DFT results

- AuAgMg₂ (P4/mmm): GGA-PBE (remark: doubtful: the cell and its end members may not have kept one structure) mixing energy relative to MgAg and MgAu in the Pm3̄m structure -4.826 meV/atom